DFT results

Calculations on the La3P2S (11-20) surface in No. 164 (d_slab = 4.2 Å) with GGA-PBEsol yield a surface formation energy of 1.11 J/m^2.

Calculations on a neutral F vacancy in Cs3RhF6 (cesium rhodium fluoride) in No. 148 (30 atoms per supercell) with r²SCAN yield an average outward displacement of the defect's nearest neighbors of -0.267 Å and a greatest distance moved by any host atom of 0.514 Å.

Calculations on a neutral Zr vacancy (next to 3 Mg and 9 Zr) in Mg-Zr compound Mg3Zr4 in No. 176 (28-atom simulation cell, Zr-rich chemical potentials) with SG4 yield a ΔEf of 2.56 eV.

Calculations on Sn substituting for Zr (next to 6 N) in Hf2Zr2CN3 in P3m1 (1 in 8) with GGA-PBEsol yield a substitution energy E_sub of 6.31 eV.